formula, symmetry, case, theory, remark, result, experiment
Cu1 Ga1 Se4 Sn1, #82, "neutral Ga-on-Sn antisite defect, 35-atom cell", HSE06, -, calculated widest band gap in the vicinity of the Fermi level 1.476 eV; calculated energy gap between occupied and unoccupied states 0.000 eV, undoped Cu1 Ga1 Se4 Sn1 (tetragonal): band gap 1.42 eV
ordered SrHf0.75Zr0.25O3, #2, "N at the O position (site 6 of 6), 1 in 24", r2SCAN, -, calculated widest band gap in the vicinity of the Fermi level 2.550 eV; calculated energy gap between occupied and unoccupied states 1.251 eV, -
half-Heusler LiGaSi, -, "Zn at the Ga position, 1 in 16", HSE06, -, calculated widest band gap in the vicinity of the Fermi level 0.469 eV; calculated energy gap between occupied and unoccupied states 0.000 eV, -
Hf1 In2 Mg1 O6, #146, "neutral Mg-on-In antisite defect (site 1 of 2), 40-atom cell", N12-SX, -, calculated widest band gap in the vicinity of the Fermi level 4.255 eV; calculated energy gap between occupied and unoccupied states 0.000 eV; net μ_spin per cell 1 μ_B; largest atomic spin magnetic moment 0.155 μ_B, -
Cl6 Fr2 Ni1, #225, "neutral Cu at an interstitial site, 36-atom cell", HSE06, doubtful, calculated widest band gap in the vicinity of the Fermi level 1.608 eV; calculated energy gap between occupied and unoccupied states 1.608 eV; net μ_spin per cell 1 μ_B; largest atomic spin magnetic moment 1.084 μ_B, -
MgVO3, Cmcm, "Ni substituting for V, 25% Ni", MS0, doubtful, calculated widest band gap in the vicinity of the Fermi level 0.719 eV, -
Ag2 F2 Se1 Sr2 Te1, #99, -, HSE06, -, calculated widest band gap in the vicinity of the Fermi level 1.945 eV; calculated energy gap between occupied and unoccupied states 1.945 eV, -
CdI2-type HfSe2, -, "Pt at the Hf position, 1 in 9", sX-LDA, -, calculated widest band gap in the vicinity of the Fermi level 0.799 eV; calculated energy gap between occupied and unoccupied states 0.799 eV, undoped HfSe2 (P-3m1): band gap 1.1 eV
Be1 Na1 P1, #187, "Au at the Be position, 1 in 12", HSE06, -, calculated widest band gap in the vicinity of the Fermi level 1.135 eV; calculated energy gap between occupied and unoccupied states 0.000 eV, -
C3 Ge1 Si2, #8, -, r2SCAN, -, calculated widest band gap in the vicinity of the Fermi level 0.728 eV; calculated energy gap between occupied and unoccupied states 0.728 eV, -
Ga1 In5 S2 Se4, #156, "neutral vacant S site (site 2 of 2), 36-atom cell", r2SCAN+D3(BJ), -, calculated widest band gap in the vicinity of the Fermi level 0.768 eV; calculated energy gap between occupied and unoccupied states 0.768 eV, -
ordered In0.5Ga0.25Al0.25N, #38, "O at the N position (next to 2 Ga and 2 In), 6.25% O", HSE06, -, calculated widest band gap in the vicinity of the Fermi level 1.444 eV; calculated energy gap between occupied and unoccupied states 0.000 eV, -
Mg1 O8 Sn3 Zn1, #8, "neutral Zn-on-Sn antisite defect (site 2 of 2), 26-atom cell", HSE06, -, calculated widest band gap in the vicinity of the Fermi level 2.294 eV; calculated energy gap between occupied and unoccupied states 0.749 eV; net μ_spin per cell 2 μ_B; largest atomic spin magnetic moment 0.461 μ_B, -
rhombohedral BiAlO3, #161, "Cu at the Bi position, 1 in 8", PBEsol, -, calculated widest band gap in the vicinity of the Fermi level 2.474 eV; calculated energy gap between occupied and unoccupied states 0.087 eV, -
Mg2Zn4SeTe5, P3m1, "neutral Te vacancy (site 4 of 5), 36-atom cell", vdW-DF3-opt2, -, calculated widest band gap in the vicinity of the Fermi level 0.884 eV; calculated energy gap between occupied and unoccupied states 0.884 eV, -
Mg1 O1, -, -, optPBE-vdW, -, calculated widest band gap in the vicinity of the Fermi level 4.733 eV; calculated energy gap between occupied and unoccupied states 4.733 eV, "band gap 7.7 eV (direct, optical)"
Ba1 H6 Ir1 Na1, #216, "Ti at the Ir position, 1 in 4", HSE06, "doubtful: the cells may be in different spin or electronic states, so their differences needn't come from the stated change", calculated widest band gap in the vicinity of the Fermi level 2.121 eV; calculated energy gap between occupied and unoccupied states 2.121 eV, -
Ge1 O8 Sn6, #186, "neutral vacant O site (site 4 of 4), 30-atom cell", HSE06, -, calculated widest band gap in the vicinity of the Fermi level 2.371 eV; calculated energy gap between occupied and unoccupied states 2.371 eV, -
ordered Ga0.8Al0.2P0.4As0.6, #44, "Bi at the As position (site 2 of 3), 1 in 15", r2SCAN, -, calculated widest band gap in the vicinity of the Fermi level 1.431 eV; calculated energy gap between occupied and unoccupied states 1.431 eV, -
Cd5ZnSe6, P3m1, -, OFR2, -, calculated widest band gap in the vicinity of the Fermi level 0.764 eV; calculated energy gap between occupied and unoccupied states 0.764 eV, -
Ca2SnGeTe4, P2/m, "Pb substituting for Sn, 1 in 4", PBEsol, -, calculated widest band gap in the vicinity of the Fermi level 1.083 eV; calculated energy gap between occupied and unoccupied states 1.083 eV, -
Ag2GeSeTe2, Cm, -, HSE06, -, calculated widest band gap in the vicinity of the Fermi level 0.623 eV; calculated energy gap between occupied and unoccupied states 0.623 eV, -
Mg2Cd3HgTe6, P-4m2, -, HSE06, -, calculated widest band gap in the vicinity of the Fermi level 1.571 eV; calculated energy gap between occupied and unoccupied states 1.571 eV, -
Cd4 S3 Se3 Zn2, #8, "neutral vacant Se site (site 1 of 3), 36-atom cell", EV93, -, calculated widest band gap in the vicinity of the Fermi level 2.007 eV; calculated energy gap between occupied and unoccupied states 2.007 eV, -
ordered ZnSe0.75Te0.25, #25, -, evGW0@PBEsol, -, calculated widest band gap in the vicinity of the Fermi level 2.093 eV; calculated energy gap between occupied and unoccupied states 2.093 eV, -
HfTi2SiO8, Imm2, -, DD-r2SCANH, -, calculated widest band gap in the vicinity of the Fermi level 3.792 eV; calculated energy gap between occupied and unoccupied states 3.792 eV, -
Ta2SnO6, C2/c, "Sc substituting for Ta, 1 in 8", HSE06, -, calculated widest band gap in the vicinity of the Fermi level 1.856 eV; calculated energy gap between occupied and unoccupied states 1.856 eV, -
Zn2Cr3AlSe8, R-3m, -, r2SCANh, -, calculated widest band gap in the vicinity of the Fermi level 1.470 eV; calculated energy gap between occupied and unoccupied states 1.470 eV; largest atomic spin magnetic moment 3.088 μ_B, -
Br1 H1 Hf1 S1, -, 2D slab, HSE06, -, calculated widest band gap in the vicinity of the Fermi level 3.313 eV; calculated energy gap between occupied and unoccupied states 3.313 eV, -
beta-HfMo2O8, C2/c, "P substituting for O (3-fold site), 1 in 32", HSE06, -, calculated widest band gap in the vicinity of the Fermi level 1.910 eV; calculated energy gap between occupied and unoccupied states 1.910 eV; net μ_spin per cell 1 μ_B; largest atomic spin magnetic moment 0.456 μ_B, -
Cd1 O7 Zn6, #5, "N at the O position (site 1 of 4), 7.14% N", HISS, -, calculated widest band gap in the vicinity of the Fermi level 2.414 eV; calculated energy gap between occupied and unoccupied states 2.414 eV; net μ_spin per cell 1 μ_B; largest atomic spin magnetic moment 0.649 μ_B, -
B1 O3 Yb1, #167, "Si at the B position, 1 in 8", DSH, doubtful; 4f levels left out, calculated widest band gap in the vicinity of the Fermi level 4.146 eV, -